Computed values

Crystal, Case, Functional, Remark, Result
C2 on the (0001) surface of ruthenium precovered with 5.9 nitrogen atoms per nm², surface cell area 1.02 nm², rev-vdW-DF2, "this method missed its lab check on clean surfaces; the layer rearranges into a higher form than its reference, and a lower one may exist", formation energy w.r.t. CH4(g) + H2(g) 3.81 eV; weakening of adsorption relative to the clean surface (positive if weaker) 0.87 eV
SiH3SiHSiH3 on Si-terminated tetragonal MoSi2(112), -, RPBE//rev-vdW-DF2, the same calculation in rev-vdW-DF2 missed its lab check, formation energy w.r.t. SiH4(g) + H2(g) -0.27 eV
Al(N(CH3)2) adsorbed on Mo(321), -, optB88-vdW//rev-vdW-DF2, the same calculation in rev-vdW-DF2 missed its lab check, "energy of formation from Al(s), CH4(g), NH3(g) and H2(g) -0.88 eV"
N on O's site in amorphous In-Ga-Zn oxide (In:Ga:Zn = 3:2:1), "at an O site originally bonded to In at 2.08 Å, In at 2.13 Å, In at 2.27 Å, Fermi level at the conduction band minimum, against ½N2 and ½O2", r2SCAN, "a learned potential made the glass; not checked against measurements, and a related check on crystals missed; one site in one model", formation energy in charge state +1 5.12 eV; formation energy in charge state -1 3.81 eV
interstitial N2 in an amorphous In–Ga–Zn oxide with atomic ratio In:Ga:Zn = 2:3:1, "void-adjacent site where it sits as molecular N2 in charge state 0, neither N bonded to a metal, EF at the CBM, relative to N2 gas", DD-PBE0, a learned potential made the glass; not checked against measurements; without dispersion; one site in one model, formation energy in charge state 0 1.29 eV
F on O's site in amorphous Ga-Zn oxide (Ga:Zn = 1:2), "at an O site originally bonded to Ga at 1.87 Å, Zn at 1.99 Å, Zn at 2.20 Å, Zn at 2.21 Å, Fermi level at the conduction band minimum, against ½F2 and ½O2", r2SCAN, a learned potential made the glass; not checked against measurements; one site in one model, formation energy in charge state +1 -0.57 eV
Al(N(CH3)2)I bound to the Al termination of Al3Ta(110), -, rev-vdW-DF2, this method missed its lab check, "energy of formation from Al(s), CH4(g), NH3(g), HI(g) and H2(g) -1.20 eV"
CCCC adsorbed on Al/Rh-terminated RhAl(110), -, rev-vdW-DF2, this method missed its lab check, formation energy w.r.t. CH4(g) + H2(g) 7.96 eV